First-principles data

formula & space group & method & result \\
\hline
Al$_4$CuPt & R$\bar{3}$m & HSE06 hybrid DFT & ΔE$_f$ -0.59 eV per atom \\
SrPt3Zn2 & P6/mmm & DFT (PBEsol) & basal-plane ρλ 20.69 10⁻¹⁶ Ω m²; bulk resistivity × MFP, c direction 7.761 10⁻¹⁶ Ω m²; Poisson's ratio ν$_H$ in the Hill approximation 0.295; longitudinal wave velocity of the polycrystalline aggregate 4.280 km s⁻¹; transverse wave speed c$_T$ in a polycrystalline solid 2.309 km s⁻¹; elastic Debye temperature θ$_D$ 294.1 K \\